At the PBE0-D3(BJ) level, the gas-phase reaction SnF4(thf) → SnF4 + THF (thf: tetrahydrofuran) shows a Sn-O distance to the leaving ligand in the reactant of 2.203 Å, a total Wiberg-Mayer bond order to the leaving ligand of 0.32, a relaxed force constant of the bond that breaks of 99 N/m, a Bader charge on the leaving ligand in the reactant of 0.12 e and an electronic dissociation energy to unrelaxed fragments of 142 kJ/mol.